Simulation summary

## Al3NP2 (space group P3m1)
DFT (PBEsol) results
formation energy: -0.59 eV per atom

## KCu₃MnS₄ (space group P4̄3m), (001) biaxial strain, ε = -0.75%
DFT (PBEsol) results
calculated band gap: 0.00 eV

## SnGe₆Si (space group R3m), (112̄0) biaxial strain, ε = +2%
WC results
density of states within about 0.2 eV of the Fermi level: 0.045 states/eV per atom
energy relative to the unstrained cell: 8.369 meV/atom
mean in-plane stress, positive in tension: 2.581 GPa

## Li₂TaSbO₆ (space group R3), under 3 GPa
DFT (PBE) results
remark: without LO-TO splitting
highest zone-center phonon: 836 cm⁻¹

## Hf₃W₃C₅ (space group Cm)
DFT (PBEsol) results
density of states within about 0.4 eV of the Fermi level: 0.353 states/eV per atom

## PbSi4C2Ge3 (space group R3m), -1.2% biaxial strain in the (0001) plane
rev-vdW-DF2 results
lattice constant a: 3.268 Å
lattice constant c: 55.82 Å
density: 5.419 g/cm³
mean distance to the nearest neighbour: 2.160 Å
shortest distance from Pb to its first shell of neighbours: 2.560 Å
longest distance from Pb to its first shell of neighbours: 2.560 Å

## PbSiCSn (space group P3m1)
DFT (r2SCAN) results
remark: doubtful: it includes the strain energy of another functional's geometry
formation energy: 0.49 eV per atom

## Mg₂Zn₃Se₅ (space group R3m)
DFT (PBE) results
hole mass (harmonic mean over directions): 0.338 m_e